DFT results

crystal	case	theory	remark	result
glassy InGaZnO4	O atom (neighbours Zn at 1.94 Å (which has 5 O), Ga at 2.00 Å (5 O), Zn at 2.05 Å (4 O), In at 2.11 Å (6 O); 2.43 Å from the defect) at interstitial H (charge -1; as H on metal; nearest metals Zn at 1.7 Å, Ga at 1.9 Å, In at 3.0 Å, In at 3.3 Å and Zn at 3.4 Å)	HSE06 ΔSCF on r2SCAN geometries	not checked against measurements; a learned potential made the glass; usually not the lowest form at this charge; without the cell's charged background, about 0.2 eV higher per unit of positive charge	core-electron binding energy shift ΔCEBE of O 1s from the O mean in the defect-free film -0.57 eV
a-SiO2 terminated by OH at an areal density of 4.1 nm⁻²	band of the rock of CH3 bonded to N (mixed with the bend of OH bonded to Si; the 2nd highest in wavenumber of 4 such; one mode per cell) at the reacting site after the step O-H* + O-Hf(C5H5)(NMe2)2* → (O)2Hf(C5H5)(NMe2)* + HNMe2 (earlier: HfCp(NMe2)3 binds at O-H and loses NMe2 as HNMe2), 1.5 nm² surface cell	DFT (PBEsol)	not checked against measurements; one small patch, and a learned potential made the glass; the product may have lower forms; rough, from few k-points	per-cell infrared absorption intensity summed over x and y in the surface plane 9.7 km/mol